| formula | symmetry | case | functional | remark | length of the most stretched Al–Sc bond at 42% tensile strain [angstrom] |
|---|---|---|---|---|---|
| Al3Sc | #221 | L1₂ structure, uniaxial deformation normal to (110) with the transverse lattice parameters held fixed | r2SCAN | past the first instability in r2SCAN | 4.100 |